crystal	symmetry	method	remark	energy of mixing from Na2CoSnO4 and Li2CoSnO4 in the P2/m structure [meV/atom]
NaLiCoSnO4	#10	SOGGA	doubtful: it includes the strain energy of another functional's geometry	32.71